CdHgSSe in P3m1, -2.4% biaxial strain in the (0001) plane by Stillinger-Weber (force field) (remark: without LO-TO splitting) → top optical phonon 366 cm⁻¹
Hf2NbAl in Cmcm by MACE-MPA-0 (machine-learned potential) (remark: without LO-TO splitting) → top optical phonon 258 cm⁻¹
β-UCdO4 by DFT (PBEsol) (remark: without LO-TO splitting) → top optical phonon 706 cm⁻¹
Sn2Mg2SSe3 in P3m1 by PET-OMAD-S (machine-learned potential) (remark: without LO-TO splitting) → top optical phonon 345 cm⁻¹
Zr4Ti2TaBi in Amm2 by DFT (PBEsol) (remark: without LO-TO splitting) → top optical phonon 221 cm⁻¹
AuInTeSe in P4mm by SevenNet-0 (machine-learned potential) (remark: without LO-TO splitting) → top optical phonon 162 cm⁻¹
Ni6FeIr in P-3m1 by MACE-MPA-0 (machine-learned potential) (remark: without LO-TO splitting) → top optical phonon 276 cm⁻¹
ScCoCuSn in F-43m by DFT (PBEsol) (remark: without LO-TO splitting) → top optical phonon 249 cm⁻¹
La4NiPdSn8 in Cm by MACE-MPA-0 (machine-learned potential) (remark: without LO-TO splitting) → top optical phonon 223 cm⁻¹
RhMgIn3 in Pm-3m by DFT (PBEsol) (remark: without LO-TO splitting) → top optical phonon 267 cm⁻¹
Pb3CdS2Se2 in R-3m by MACE-MPA-0 (machine-learned potential) (remark: without LO-TO splitting) → top optical phonon 239 cm⁻¹
CaGaAsO in P6_3mc by HISS (remark: without LO-TO splitting) → top optical phonon 673 cm⁻¹
Ta2V2NbCr7Mo4 in I-42m by SevenNet-l3i5 (machine-learned potential) (remark: without LO-TO splitting) → top optical phonon 283 cm⁻¹
SiZr2N in Immm by MACE-MPA-0 (machine-learned potential) (remark: without LO-TO splitting) → top optical phonon 715 cm⁻¹
Pb2AuO2I in R-3m by DFT (LDA) (remark: without LO-TO splitting) → top optical phonon 574 cm⁻¹
BeCdSi2As4 in I-4 by DFT (PBEsol) (remark: without LO-TO splitting) → top optical phonon 479 cm⁻¹
PbHgZn2Te4 in P3m1 by PET-MAD-S 1.6 (machine-learned potential) (remark: without LO-TO splitting) → top optical phonon 170 cm⁻¹
Rh3ReAs4 in Pm by DFT (PBEsol) (remark: without LO-TO splitting) → top optical phonon 281 cm⁻¹
C7H7FO4 in P-1 by rVV10 (remark: without LO-TO splitting) → top optical phonon 3457 cm⁻¹
RhFe3 in Pmmn by DFT (r2SCAN) (remark: doubtful: it relaxed to a cell whose proportions differ from the given one's by over 8%; without LO-TO splitting) → top optical phonon 296 cm⁻¹
SnSi8C in R3m by MACE-MPA-0 (machine-learned potential) (remark: without LO-TO splitting) → top optical phonon 693 cm⁻¹
SrPtP6 in C2/m by PET-OMat-S (machine-learned potential) (remark: without LO-TO splitting) → top optical phonon 462 cm⁻¹
Co10Au2In3Bi in Pmmm by MACE-MPA-0 (machine-learned potential) (remark: without LO-TO splitting) → top optical phonon 230 cm⁻¹
CaB2O4 in I4/m by MACE-MPA-0 (machine-learned potential) (remark: without LO-TO splitting) → top optical phonon 1089 cm⁻¹